DFT results

formula	symmetry	system	functional	result
(100) Ga2AlNP2 surface	I-4m2	7.3 Å film	r2SCAN+D3(BJ)	E_surf 1.05 J/m^2
(110) Sc2Ag3Ga2 surface	Cmmm	12.0 Å film	DFT (PBEsol)	DOS near E_F (about ±0.2 eV) 0.601 states/eV per atom
MgYAu2	P4/mmm	-	DFT (PBEsol)	volume 19.9 Å³ per atom
alpha-Ti	P63/mmc	substitutional Ir impurity (IrTi), 1 in 36	optPBE-vdW	energy of substitution -1.25 eV